First-principles data

aqueous [Ge(C2H4NO2)(OH)5]²⁻, octahedral, singlet, ligand bound by 1 amine N; ligand, in any protonation state: glycinate; ωB97M-V/SMD//B3LYP-D4 with no outer waters; Wiberg bond order from Ge to the ligand's amine N: 0.35; lowest Wiberg bond order from Ge to hydroxide: 0.56; highest Wiberg bond order from Ge to hydroxide: 0.59